Computed values

Formula; Symmetry; Case; Theory; Remark; Result
bixbyite In2O3; Ia-3; Li on In's site, on the 24d site with 6 O neighbours at a mean 2.19 Å, in the growth that favours it most, with chemical potentials relative to the elements of -2.62 eV for Li and -2.98 eV for In; r2SCAN with HSE06 band edges; not checked against measurements; "E_form at the VBM (q = 0) 3.29 eV; E_form at the VBM (q = -2) 6.63 eV; formation energy (EF = Eg/2) 3.29 eV"
InAl7N8; Cm; Ge on Al's site, an ordered alloy, on the 4b site with 4 N neighbours at a mean 1.89 Å, with chemical potentials relative to the elements of -0.1 eV for Ge and -3.06 eV for Al; r2SCAN with HSE06 band edges; not checked against measurements; "E_form at the VBM (q = +1) -2.63 eV; E_form at the VBM (q = -1) 6.47 eV; formation energy (EF = Eg/2) -0.36 eV"
rutile TiO2; P42/mnm; interstitial Mg, in the growth that favours it most, with chemical potentials relative to the elements of -2.63 eV for Mg; r2SCAN with HSE06 band edges; "a lower state may be missing; not checked against measurements"; "E_form at the VBM (q = +2) -4.40 eV; formation energy (EF = Eg/2) -1.02 eV"
molybdenite (MoS2); P63/mmc; Sn-on-S substitution (SnS), at the chemical-potential limit giving the lowest formation energy, Δμ(Sn) = 0 eV, Δμ(S) = -1.49 eV (elemental references); r2SCAN+rVV10 with HSE06 band edges; "not converged with the cell's size; not checked against measurements"; "E_form at the VBM (q = +1) 1.53 eV; E_form at the VBM (q = 0) 1.68 eV; E_form at the VBM (q = -1) 2.37 eV; E_form at the VBM (q = -2) 3.43 eV; formation energy (EF = Eg/2) 1.63 eV"